DFT results

α-In₂Se₃-structured Al₂Te₃ single layer, uniform polarization reversal, lattice kept fixed, initial structure has the fourfold metal at the bottom and the sixfold at the top, s = all-atom arc length along the path
functional: r2SCAN+rVV10
remark: not checked against measurements
electrostatic potential difference Δφ at reaction coordinate s = 2.07 Å, vacuum above minus below: -0.64 V
electrostatic potential difference Δφ at reaction coordinate s = 2.32 Å, vacuum above minus below: -0.40 V
electrostatic potential difference Δφ at reaction coordinate s = 2.61 Å, vacuum above minus below: 0.00 V